crystal, symmetry, case, theory, result
Co2Ni, C2/m, -, GGA-PBEsol, formation enthalpy 0.00 eV atom⁻¹
Co4PdFe, Pmm2, -, DFT-LDA, lowest q = 0 optical phonon frequency ν_opt (minus sign if imaginary) 93.75 1/cm
CuBi, Pmma, -1% (001) biaxial strain, rev-vdW-DF2, strain energy 2.284 meV atom⁻¹; average in-plane stress (tensile positive) -1.562 GPa
CaZnSi, P63/mmc, "-2.25% biaxial strain in the (0001) plane, other dimensions held", r²SCAN, electronic density of states near the Fermi level (within about 0.2 eV) 0.241 states/eV per atom; strain energy 14.53 meV atom⁻¹; average in-plane stress (tensile positive) -4.878 GPa